Calculations on one impact of a neutral 50 eV Ar atom on bare Cu(100) (incident along the normal, on a line that passes 0.95 Å from Cu at the top and 1.75 Å from Cu at the top, slab at 0 K, depths below the host's highest atom, negative above it) with r2SCAN molecular dynamics (remark: one trajectory, not a mean) yield a kinetic energy of the slab (at 373.1 fs) of 8.32 eV and a kinetic energy of the slab (at 627.8 fs) of 7.25 eV. Calculations on one impact of a neutral 75 eV Ar atom on Si(100)-(2×1), with one F on each dimer atom (incident along the normal, on a line that passes 1.31 Å from Si 2.5 Å below the top and 0.63 Å from Si 3.9 Å below the top, slab at 0 K, depths below the host's highest atom, negative above it) with r2SCAN molecular dynamics (remark: one trajectory, not a mean) yield a kinetic energy of the slab (at 21.3 fs) of 0.46 eV, a kinetic energy of the slab (at 24.8 fs) of 0.53 eV, a kinetic energy of the slab (at 39.1 fs) of 21.37 eV, a kinetic energy of the slab (at 44.2 fs) of 53.74 eV, a kinetic energy of the slab (at 208.9 fs) of 9.51 eV and a kinetic energy of the slab (at 349.6 fs) of 5.18 eV. Calculations on one impact of a neutral 50 eV Ar atom on pristine molybdenum (110) surface (incident at 55° from the normal, on a line that passes 1.26 Å from Mo at the top and 1.00 Å from Mo at the top, slab at 0 K, depths below the host's highest atom, negative above it) with r2SCAN molecular dynamics (remark: one trajectory, not a mean) yield a kinetic energy of the slab (at 0.8 fs) of 0.00 eV, a kinetic energy of the slab (at 5 fs) of 0.00 eV, a kinetic energy of the slab (at 9.2 fs) of 0.00 eV, a kinetic energy of the slab (at 13.4 fs) of 0.00 eV, a kinetic energy of the slab (at 17.6 fs) of 0.00 eV and a kinetic energy of the slab (at 21.8 fs) of 0.00 eV. Calculations on one impact of a neutral 25 eV Xe atom on bare W(110) (incident along the normal, on a line that passes 0.87 Å from W at the top and 0.84 Å from W 2.1 Å below the top, slab at 0 K, depths below the host's highest atom, negative above it) with r2SCAN molecular dynamics (remark: one trajectory, not a mean) yield a kinetic energy of the slab (at 60.8 fs) of 9.03 eV, a kinetic energy of the slab (at 89 fs) of 9.29 eV, a kinetic energy of the slab (at 137.9 fs) of 7.76 eV, a kinetic energy of the slab (at 161.4 fs) of 5.19 eV, a kinetic energy of the slab (at 184.9 fs) of 4.26 eV and a kinetic energy of the slab (at 231.8 fs) of 6.23 eV. Calculations on one impact of a neutral 25 eV Ne atom on NH2- and NH-terminated a-Si3N4 (rearranged structure) (incident along the normal, aimed at a point 0.1 Å from the highest Si atom, on a line that passes 0.60 Å from H 0.7 Å above the top and 0.66 Å from N at the top, slab at 0 K, depths below the host's highest atom, negative above it) with r2SCAN molecular dynamics (remark: one trajectory, not a mean; a learned potential made the glass) yield a kinetic energy of the slab (at 121.1 fs) of 6.10 eV and a kinetic energy of the slab (at 363.8 fs) of 3.28 eV. Calculations on one impact of a neutral 35 eV Ar atom on amorphous SiO2 with 1.4 free OH per nm² (incident along the normal, on a line that passes 0.34 Å from O 0.6 Å below the top and 1.46 Å from Si 1.2 Å below the top, slab at 0 K, depths below the host's highest atom, negative above it) with r2SCAN molecular dynamics (remark: the total energy wasn't well conserved; one trajectory, not a mean; a learned potential made the glass) yield a kinetic energy of the slab (at 1 fs) of 0.00 eV, a kinetic energy of the slab (at 6 fs) of 0.00 eV, a kinetic energy of the slab (at 11 fs) of 0.07 eV, a kinetic energy of the slab (at 16.5 fs) of 2.81 eV, a kinetic energy of the slab (at 17.8 fs) of 4.95 eV and a kinetic energy of the slab (at 25.4 fs) of 18.21 eV. Calculations on one impact of a neutral 50 eV Ar atom on bare a-Al2O3 surface (incident along the normal, aimed at a point 0.1 Å from the highest Al atom, on a line that passes 0.10 Å from Al 0.5 Å below the top and 1.69 Å from O at the top, slab at 0 K, depths below the host's highest atom, negative above it) with r2SCAN molecular dynamics (remark: one trajectory, not a mean; a learned potential made the glass) yield a kinetic energy of the slab (at 0.8 fs) of 0.00 eV, a kinetic energy of the slab (at 5 fs) of 0.00 eV, a kinetic energy of the slab (at 9.2 fs) of 0.00 eV, a kinetic energy of the slab (at 13.4 fs) of 0.05 eV, a kinetic energy of the slab (at 18.6 fs) of 6.55 eV and a kinetic energy of the slab (at 19.5 fs) of 12.68 eV. Calculations on one impact of a neutral 50 eV Ar atom on bare TiN(100) (incident along the normal, aimed at a point 0.1 Å from the highest atom, which is N, on a line that passes 0.10 Å from N at the top and 0.10 Å from Ti 2.2 Å below the top, slab at 0 K, depths below the host's highest atom, negative above it) with r2SCAN molecular dynamics (remark: one trajectory, not a mean) yield a kinetic energy of the slab (at 26.3 fs) of 9.44 eV, a kinetic energy of the slab (at 48.5 fs) of 17.19 eV, a kinetic energy of the slab (at 112.3 fs) of 18.26 eV, a kinetic energy of the slab (at 143.1 fs) of 15.84 eV, a kinetic energy of the slab (at 167.1 fs) of 17.73 eV and a kinetic energy of the slab (at 191.2 fs) of 13.43 eV. Calculations on one impact of a neutral 25 eV H atom on free monolayer of h-BN (incident along the normal, on a line that passes 0.71 Å from B at the top and 0.73 Å from N at the top, slab at 0 K, depths below the host's highest atom, negative above it) with r2SCAN molecular dynamics (remark: one trajectory, not a mean) yield a kinetic energy of the slab (at 0.1 fs) of 0.00 eV, a kinetic energy of the slab (at 1 fs) of 0.00 eV, a kinetic energy of the slab (at 2 fs) of 0.00 eV, a kinetic energy of the slab (at 2.9 fs) of 0.01 eV, a kinetic energy of the slab (at 3.8 fs) of 0.18 eV and a kinetic energy of the slab (at 3.9 fs) of 0.32 eV.